Within PBEsol, MgLa2FeO6 in R-3 is found to have a near-Fermi-level density of states (DOS, window half-width ≈ 0.2 eV) of 0.521 states/eV per atom, a spin polarization near E_F of -100 % and a largest atomic spin magnetic moment of 1.666 μ_B.